Calculated properties

Compound  Space group  Method  Result
NaGeAs  P3m1  HSE06  theoretical band gap 0.77 eV
AgTlGeF6  P312  HSE06  formation energy -2.18 eV/atom